ordered CaInSb0.5As0.5 (space group Pm, no. 6) by PBEsol (remark: doubtful: the cell and its end members may not have kept one structure) => energy of mixing from CaInSb and CaInAs in the R3m structure 9.434 meV/atom